Calculated properties

Task: estimate the PW91 result for ordered Al0.75Ga0.25N (P-43m, no. 215) (remark: doubtful: it includes the strain energy of another functional's geometry).
Answer: energy of mixing from GaN and AlN in the F-43m structure 0.918 meV/atom